Computed values

Task: estimate the PBE0-D3(BJ)//ωB97X-D3(BJ) result for the gas-phase dissociative electron attachment e⁻ + FeCl(CO)4 → Fe(CO)4 + Cl⁻ (remark: not checked against measurements; a ground state's spin is unsure).
Answer: reaction threshold energy from thermochemistry at 0 K -0.45 eV

Task: estimate the rev-vdW-DF2 result for dissociation of adsorbed CNH2 into CNH* and H* on Si-terminated t-WSi2(112) (tetragonal) (remark: the surface itself rearranges).
Answer: d(N–H) at the transition state for the bond being cleaved 1.47 angstrom, transition-state imaginary-mode wavenumber with immobile slab atoms, sign dropped 1306 cm⁻¹, q_Bader(ads) at the TS -1.02 e and ΔZPE‡ (forward) -0.19 eV

Q: What does HSE06 ΔSCF on r²SCAN+rVV10 geometries give for a Cl atom (bonded to Ge; Cl-Ge 2.23 Å) of intact adsorbed GeCl4 on amorphous Al2O3 with 7.2 OH per nm² (coverage 0.90 per nm²) (remark: not checked against measurements; one small patch, and a learned potential made the glass; the surface is metastable, as it has a lower form; a bond of the surface opens)?
A: The Cl 2p3/2 binding energy shift relative to Cl bonded to Ge in gas-phase GeCl4 is -2.76 eV.

Q: What does HSE06 (relaxed in HSE06) give for a-In-Ga-Zn-O (In:Ga:Zn = 1:1:4) containing an H_i defect (realization no. 1 of the 156-atom cell, electron chemical potential at the CBM, atomic reference ½H2) (remark: a learned potential made the glass; the activation energy is too high, to judge by measurements)?
A: The formation energy of the most stable site plus percolation barrier for migration, charge +1 is 0.32 eV.

Q: What does CCSD(T)//ωB97X-D3(BJ) give for the electron-attachment-induced fragmentation of vapor-phase InFBr into InF⁻ and neutral Br (remark: not checked against measurements)?
A: The reaction threshold energy from thermochemistry at 0 K is 0.97 eV.

Task: estimate the rev-vdW-DF2 result for CH3CH(ads) → CH3(ads) + CH(ads) on RhSi(011) with Si termination, MnP structure type, axes b < a < c (remark: this method missed its lab check).
Answer: ETS − EIS, with the adsorbed reactant as initial state 2.00 eV

Task: estimate the one-shot HSE06 on r²SCAN+rVV10 orbitals and geometries result for a free-standing (111) film of 6 cation layers cut from polar orthorhombic (Pca21) HfO2 (polar axis c, bare) (remark: not checked against measurements).
Answer: bulk energy of the parent phase with respect to monoclinic P21/c bulk 71.9 meV per cation

Task: estimate the r²SCAN+rVV10 result for (Mg, Ti)-codoped w-AlN with Mg on 16.7% and Ti on 16.7% of cation sites ((0001) film, εxx = εyy = +1%, single SQS cell (Al32Mg8Ti8N48)) (remark: not checked against measurements).
Answer: lattice parameter a 3.217 angstrom and cell parameter c 4.956 angstrom

Task: estimate the GGA-PBEsol result for wurtzite AlN containing 8.33 at.% scandium relative to total cations (zero external stress, random alloy modelled by one Al44Sc4N48 SQS, no domain walls).
Answer: C11 352 GPa, C12 140 GPa, C13 116 GPa, C33 303 GPa and C44 106 GPa

Q: What does harmonic transition-state theory on optB88-vdW//rev-vdW-DF2 give for the reaction Ir(EtCp)(cod)* → Ir(cod)* + (EtCp)* on Ir(111) (cod: 1,5-cyclooctadiene) (remark: the same calculation in rev-vdW-DF2 missed its lab check on barriers; the saddle is mainly another motion than the bond's breaking)?
A: The log10 of the forward rate coefficient in s⁻¹ at 200 °C is 4.8, the log10 of the forward rate coefficient in s⁻¹ at 300 °C is 6.3, the log10 of the forward rate coefficient in s⁻¹ at 400 °C is 7.3, the log10 of the backward rate constant in site⁻¹ s⁻¹ at 300 °C and unit coverages is -17.3 and the log10 of the reactive sticking coefficient at 300 °C is -0.1.

Task: estimate the HSE06 on r²SCAN geometries result for an H atom (of a hydroxyl; nearest O at 0.990 and 1.69 Å; its O has Zn at 2.06 Å (which has 4 O), In at 2.21 Å (5 O), In at 2.37 Å (5 O)) at interstitial H (charge -1; as a hydroxyl; nearest metals Zn at 2.3 Å, Zn at 2.4 Å, Ga at 2.5 Å, In at 2.7 Å and In at 3.0 Å) in amorphous indium gallium zinc oxide with an atomic ratio of In:Ga:Zn = 1:2:1 (remark: such values missed their lab check, which had only other elements; a learned potential made the glass; metals trap two of the electrons, and in HSE06 such forms are almost never as stable as charge +1).
Answer: ²H quadrupolar coupling constant (C_Q) 0.219 MHz and EFG tensor asymmetry 0.08

Q: What does r²SCAN+rVV10//rev-vdW-DF2 give for Si(CH3)3(OH) adsorbed on Ru(0001) (remark: the same calculation in rev-vdW-DF2 missed its lab check)?
A: The energy of adsorption (negative = exothermic) is -1.10 eV and the ΔEf [CH4(g)/SiH4(g)/H2O(g)/H2(g) reference] is -1.27 eV.

Task: estimate the RPBE ΔSCF on r²SCAN+rVV10 geometries result for an N atom (bonded to 2 C and Ti; one of 3 alike) of gaseous (cyclopentadienyl)tris(dimethylamido)titanium (TiCp(NMe2)3) (single molecule in vacuum).
Answer: N 1s XPS binding energy on the vacuum scale with single-line experimental calibration 402.77 eV and EB(N 1s) − EB(N 1s of N bonded to 3 H in gas-phase NH3) -2.75 eV

Task: estimate the r²SCAN+rVV10 result for a Pd atom (bonded to 8 C) of gaseous (allyl)(cyclopentadienyl)palladium (PdCp(allyl)) (single molecule in vacuum).
Answer: shortest Pd–C bond length 2.06 angstrom and maximum Pd–C bond length 2.42 angstrom

Task: estimate the rev-vdW-DF2 result for scission of surface-bound Rh(CH3)(CO)2 into surface-bound Rh(CO)2 and CH3 on Rh(211).
Answer: d(Rh–C) at the transition state for the bond being cleaved 2.68 angstrom, transition-state imaginary-mode wavenumber with immobile slab atoms, sign dropped 120 cm⁻¹, q_Bader(ads) at the TS -0.40 e and ΔZPE‡ (forward) -0.03 eV

Q: What does transition-state theory on r²SCAN+rVV10 give for the etch step (*GeH)(*Si)2SiH + H2O(g) → (*Si)2SiH(OH) + *GeH2 (H2O breaking the Si-Ge dimer bond) on (2×1)-reconstructed Si0.5Ge0.5(100) surface with each dimer atom terminated by one hydrogen atom (initial coordination shell of Si: H at 1.49 Å, two Si at 2.35 and 2.36 Å, Ge at 2.46 Å, rupture of the 2.46 Å bond, supercell area 1.22 nm²) (remark: this method missed its lab check on barriers; one random arrangement of the alloy)?
A: The log10 reaction rate (s⁻¹ per free site, from gas, 1 Torr, 25 °C) is -13.7, the log10 reaction rate (s⁻¹ per free site, from gas, 1 Torr, 250 °C) is -6.6, the log10 reaction rate (s⁻¹ per free site, from gas, 1 Torr, 600 °C) is -2.8, the common logarithm of the rate coefficient in s⁻¹ for crossing the barrier from the adsorbed state at 25 °C is -7.9 and the common logarithm of the rate coefficient in s⁻¹ for crossing the barrier from the adsorbed state at 250 °C is 0.1.

Q: What does PBE0-D3(BJ) give for the gas-phase reaction ZnMe(NHMe) → ZnHMe + HN=CH2 (remark: not checked against measurements)?
A: The ΔH‡_298K for a single step is 173.7 kJ mol⁻¹ and the one-step activation entropy at 298 K and 1 bar is -18 J/(mol K).

Task: estimate the ωB97M(2)//PBE0-D3(BJ) result for gaseous PdBr2 (remark: a ground state's spin is unsure).
Answer: singlet–triplet gap, E(triplet) − E(singlet) 23.1 kJ mol⁻¹

Task: estimate the ωB97M-V//PBE0-D3(BJ) result for the gas-phase reaction SiH3(NC4H8) → SiH3 + NC4H8 (NC4H8: pyrrolidino) (remark: not checked against measurements).
Answer: BDE at 298 K 371.7 kJ mol⁻¹, reaction Gibbs free energy at 298 K and 1 bar 323 kJ mol⁻¹, reaction Gibbs free energy at 500 K and 1 bar 288 kJ mol⁻¹ and reaction Gibbs free energy at 700 K and 1 bar 253 kJ mol⁻¹

Q: What does HISS give for a gold-for-gallium substitution in GaN (M_tot = 2 μ_B at q = 0, M_tot = 1 μ_B at q = -1) (remark: from an extrapolated curve; such barriers missed their lab check, and real ones can be far lower)?
A: The classical electron capture barrier at charge 0 from the configuration coordinate diagram is 1.77 eV and the ΔEb for hole capture, q = -1 (classical, from potential energy curves along the configuration coordinate) is 1.23 eV.

Q: What does RPBE + dilute-defect thermodynamics give for a vacancy on the molybdenum sublattice in MoAl5 [R-3c] (remark: not checked against measurements)?
A: The low-temperature effective formation energy at exact stoichiometry is 1.04 eV.

Q: What does ωB97M-V/SMD//B3LYP-D4 give for the second transition state in the aqueous cleavage of the Ti-N bond of Ti(NH2)3-NHTi(NH2)3 (a cluster model of a nitrogen-rich nitride of Ti) by HF (3 further explicit waters, etchant at 1 mol/L, a path on which the metal first binds the new group; at this point: Ti-N breaks)?
A: The Ti-N Wiberg bond order (bond to the leaving group) is 0.04, the intrinsic atomic orbital partial charge on the central titanium atom is 1.32 e and the q_IAO(leaving N) is -0.94 e.

Q: What does r²SCAN give for diffusion of the Si self-interstitial along the Σ9 (221)[1-10] symmetric tilt grain boundary in fluorite CoSi2 (remark: not checked against measurements; the defect's lowest form includes an antisite, and might come apart)?
A: The defect formation energy at the boundary minus that of the same defect in bulk CoSi2 is -0.42 eV.

Task: estimate the PBE0-D3(BJ) result for the gas-phase reaction BaMe2 → BaMe + Me (remark: not checked against measurements).
Answer: BDE at 298 K 190.7 kJ mol⁻¹ and entropy of reaction at 298 K and 1 bar 112 J/(mol K)

Task: estimate the a collision-limit estimate on r²SCAN-D4//PBE0-D3(BJ) result for the gas-phase reaction AlMe2Ph → AlMe2 + Ph (remark: not checked against measurements).
Answer: common logarithm of an upper bound on the high-pressure-limit rate constant in s⁻¹ at 200 °C -20.9, common logarithm of an upper bound on the high-pressure-limit rate constant in s⁻¹ at 300 °C -13.9 and common logarithm of an upper bound on the high-pressure-limit rate constant in s⁻¹ at 400 °C -9.0

Task: estimate the r²SCAN result for an O atom (bonded to 3 Ga and 1 Zn; to 2 Ga and 1 Zn without the defect; 3.16 Å from the defect) at an O vacancy holding one H (charge -1; as H on metal; the missing O was bonded to 2 Ga and 1 Zn; nearest metals Ga at 1.4 Å, Zn at 1.5 Å, Ga at 2.1 Å, Zn at 3.1 Å and Ga at 3.3 Å) in amorphous Ga-Zn-O with Ga:Zn = 2:1 (remark: such values missed their lab check; a learned potential made the glass; metals trap two of the electrons, and in HSE06 such forms are almost never as stable as charge +1).
Answer: ¹⁷O NMR quadrupolar coupling parameter C_Q 1.60 MHz and EFG tensor asymmetry 0.64

Q: What does r²SCAN+rVV10 give for a hexagonal wurtzite AlN(0001) slab between the Nb-terminated (111) surfaces of two NbN electrodes shorted together (monodomain ferroelectric 8 cation layers thick, rocksalt-structured NbN strained to be commensurate with it, sharp interfaces) (remark: not checked against measurements)?
A: The lower principal value of the electrode's lattice-mismatch strain when fitted to the film (positive if stretched) is -0.4 % and the higher principal epitaxial strain of the electrode on the film (tensile positive) is -0.4 %.

Q: What does LAK on r²SCAN geometries give for a Zn atom (bonded to 4 O; to 5 O without the defect; 2.09 Å from the defect) at an O vacancy (charge +2; the missing O was bonded to 3 In and 1 Zn; nearest metals Zn at 2.1 Å, In at 2.4 Å, In at 2.7 Å, In at 2.8 Å and Ga at 3.2 Å) in amorphous indium gallium zinc oxide with an atomic ratio of In:Ga:Zn = 4:1:1 (remark: such values missed their lab check; a learned potential made the glass; includes a lasting rearrangement of the glass)?
A: The ⁶⁷Zn quadrupole coupling C_Q (eQV_zz/h) is 20.1 MHz.

Q: What does B2GP-PLYP-D3(BJ)//ωB97X-D3(BJ) give for the gas-phase dissociative electron attachment e⁻ + HfCl3(OSiMe3) → HfCl2(OSiMe3)⁻ + Cl (remark: not checked against measurements)?
A: The reaction threshold energy from thermochemistry at 0 K is 4.29 eV.

Task: estimate the r²SCAN-D4//ωB97X-D3(BJ) result for gas-phase CF3⁺ formation via e⁻ + B(CF3)3 → B(CF3)2 + CF3⁺ + 2e⁻ (remark: not checked against measurements).
Answer: reaction threshold energy from thermochemistry at 0 K 13.13 eV

Q: What does r²SCAN give for Ni-substituting Mo at the [001] symmetric tilt Σ5 (310) grain boundary in CsCl-type NiAl (solute on the Ni site 2.0 Å away from the interface plane, boundary area of 0.78 nm² per solute atom) (remark: not checked against measurements)?
A: The ΔE_seg from a substitutional site in bulk NiAl (negative = attractive) is -0.52 eV.

Task: estimate the LDA result for a perovskite cell of 8 SrTiO3 units with 4 of its strontium atoms replaced by barium (one quasi-random cell, (001) film at +3% biaxial strain, space group Ama2, pseudocubic axes a ≤ b) (remark: the same calculation in r2SCAN+rVV10 missed its lab check; for one orientation of the dopants; the cell is polar, so this may be a frozen ferroelectric's response; r2SCAN+rVV10 missed a lab check of how strain shifts anatase's soft mode; omits the quantum motion that keeps real SrTiO3 non-polar).
Answer: ω_soft (E ∥ a) 136 cm⁻¹, wavenumber of the soft transverse optical phonon polarised along b 136 cm⁻¹, soft-mode frequency along the c axis 148 cm⁻¹, Δε_soft/ε_ion along a 0.18, ratio of the soft-mode dielectric strength to the ionic permittivity along b 0.18 and c-axis soft-mode contribution normalized to the c-axis ionic dielectric constant 0.25